Simulation summary

crystal	space group	method	energy of formation [eV/atom]
orthorhombic Y2LuSc3Pd6	Immm	PET-OMAD-S (machine-learned potential)	-0.9
Ti4SiC2	Cmcm	DFT-PBEsol	-0.9